DFT results

compound, space group, system, theory, remark, result
monoclinic (P21/c) ZrO2 with Ga on 6.25% of the cation sites and Nb on 6.25% of the cation sites, -, "stress-free, one quasi-random Zr28Ga2Nb2O64 cell", HSE06 on r2SCAN+rVV10 geometries, not checked against measurements, energy relative to the polar o-phase (Pca2_1) -57.7 meV per formula unit
clean RuAl(110) surface, -, "C atom (bonded to H and 2 C, and to 2 Ru of the surface) of intact adsorbed Ru(EtCp)2, adsorbed at an areal density of 1.00/nm²", r2SCAN+rVV10, "partly dissociated, with a bond stretched by over 18%; at best metastable, as a reacted form is lower", r(C-H) 1.18 Å; shortest C–C bond 1.46 Å; longest C–C bond length 1.49 Å; minimum C–Ru bond distance to the substrate 2.14 Å; largest C(adsorbate)–Ru(surface) bond distance 2.34 Å; perpendicular height above the outermost heavy atom of the adsorbate-free substrate 1.9 Å
amorphous Ga-Zn-O with Ga:Zn = 1:1, -, "H atom (neighbours Zn at 1.67 Å (which has 3 O), Zn at 1.90 Å (4 O); nearest O at 2.24 and 2.54 Å) at interstitial H (charge 0; as H on metal; nearest metals Zn at 1.7 Å, Zn at 1.9 Å, Ga at 3.1 Å, Zn at 3.4 Å and Ga at 3.6 Å)", HSE06 on r2SCAN geometries, a learned potential made the glass; the structure isn't a minimum in HSE06; this form is never the stable one in HSE06, s-like net spin within the atom's PAW radius 0.213 electrons
otherwise H-terminated 4H-SiC(0001) with bilayer steps, -, "reaction H(g) + Cl* → HCl(g) (abstraction by a radical) at a surface C atom at a step's edge, neighbouring C atom carrying H, lateral cell area 2.62 nm²", r2SCAN+rVV10, this method missed its lab check on barriers, "surface reaction barrier from the adsorbed reactant, E_act 0.04 eV; ΔE‡ measured from the infinitely separated reactants -0.05 eV; barrier for the back reaction of the adsorbed products 1.56 eV; overall energy barrier including desorption (largest rise from any state to a later one) 0.16 eV"
asymmetric 54.0° grain boundary (-2 -11 8)/(-4 -1 2) (Σ63) in fcc Ir, -, -, r²SCAN, not checked against measurements; a lower structure may exist, grain boundary energy 2 J/m2
IGZO, #10, "iron on the gallium site (FeGa), Ga and Zn ordered in rows, charge +1, spin 2, about Cs symmetry, nucleus: Zn with 4 O at 1.97 to 2.00 Å, 3.33 Å from the atom with the most spin, mean of 2 alike", DD-PBE0 on HSE06 geometries, -, spin-up minus spin-down electron count in the atom's Voronoi cell 0.007 electrons
unsupported 8-cation-layer ZrO2 (101) slab cleaved from the centrosymmetric orthorhombic Pbcn phase, -, "top and bottom surfaces each with 2 H2O added per 41 Å², Miller indices of the 5.0 × 5.6 × 5.2 Å cell", r2SCAN on r2SCAN+rVV10 geometries, the same calculation in r2SCAN+rVV10 missed its lab check; the Pbcn crystal isn't quite a minimum; it may have no barrier to the lower form; only metastable, "specific surface energy (mean of both faces, relative to the crystal and free H2O at 0 K) 0.2 J/m2"
amorphous indium gallium zinc oxide (In:Ga:Zn = 1:3:2 in atomic ratio) with interstitial oxygen, -, "at a site where it rests at charge 0 as a peroxide ion, with O bonded to Ga at 1.87 Å, Zn at 2.13 Å, In at 2.46 Å, and O bonded to In at 2.18 Å, In at 2.26 Å", HSE, "a learned potential made the glass; not checked against measurements, and a related check on crystals missed; a single hole may be bound too weakly; one site in one model", defect correlation energy U_eff -0.72 eV
amorphous Si3N4 with 4.3 NH2 and 4.3 NH per nm², -, "reaction [C5H9O2]* + MoCl5 → Cl* + [C5H9O2]MoCl4 at a full inhibitor layer of pivalic acid (bound by tBuCOOH + NH2* → C5H9O2* + NH3; 3.4 per nm²), less one molecule per cell,, 1.16 nm² cell, gas at 10 Pa", transition-state theory on rev-vdW-DF2//r2SCAN+rVV10, not checked against measurements; its edge-sharing tetrahedra may be unusually reactive; one patch of a glass that a learned potential made; the slab has a lower form; with estimated vibrations, "log10 of the first-order rate constant for reaction of the adsorbed species, in s⁻¹, at 400 °C -8.2"
H2 adsorbed on Ru(0001) precovered with 7.9 H per nm², -, 1.02 nm² cell, r2SCAN+rVV10//rev-vdW-DF2, the same calculation in rev-vdW-DF2 missed its lab check on clean surfaces, adsorption energy E_ads (negative = bound) -0.68 eV
"ZrCp(NMe2)3 adsorbed on chlorinated monoclinic HfO2(-111), with 2.3 terminal Cl and 6.9 bridging Cl per nm²", -, "coverage 0.76 per nm², intact", ωB97M-V//r2SCAN+rVV10, not checked against measurements, adsorption energy (negative if bound) -0.85 eV
Cu2O(100) with 5.6 bridging OH per nm² (a model of copper's native oxide), -, "reaction O-H* + Hf(NEtMe)4 → O-Hf(NEtMe)3* + HNEtMe (Hf(NEtMe)4 = tetrakis(ethylmethylamido)hafnium), 1.43 nm² cell, gas at 10 Pa", transition-state theory on rev-vdW-DF2//r2SCAN+rVV10, this method missed its lab check on sticking probabilities; an upper limit; no saddle was found, log10 of the fraction of impinging molecules that react at 250 °C 0.0